Compound	Symmetry	System	Theory	Remark	Result
SrCuRuGe2	I-4m2	-	r²SCAN	-	E_form -0.4 eV atom⁻¹
Mo2TiC3	I4/mmm	-	PBEsol	without LO-TO splitting	highest phonon wavenumber at q = 0 (without LO–TO splitting) 683 cm-1
LaFeF6	Fm-3m	+1.6% biaxial strain parallel to (110)	PBEsol	-	maximum local spin moment 4.063 μB; elastic strain energy 3.501 meV atom⁻¹; avg. in-plane stress (+ = tension) 1.789 GPa
CuSc2AsS2	I-4m2	-	PBEsol	without LO-TO splitting	highest phonon wavenumber at q = 0 (without LO–TO splitting) 354 cm-1
CdMgZn3STe4	Cm	-	PBEsol	-	K_0 48 GPa
GaAl2N3	Imm2	-2% biaxial strain in the (001) plane	PBEsol	-	softest optical mode frequency at q = 0 (negative if unstable) 202.7 cm-1; directionally averaged lattice thermal conductivity κ_L at room temperature 118.3 W m⁻¹ K⁻¹; direction-averaged lattice contribution to the thermal conductivity at room temperature with every element isotopically pure 124.4 W m⁻¹ K⁻¹
Pb3SnS4	R-3m	under an applied pressure of 2 GPa	LDA	doubtful: the k-points may have missed a band edge, or a crossing of bands	calculated minimum direct band gap 0.370 eV
Ir5Pt	Cmmm	+2% biaxial strain parallel to (001)	BLYP	-	mean density of states in a window of roughly ±0.2 eV centred on E_F 1.078 states/eV per atom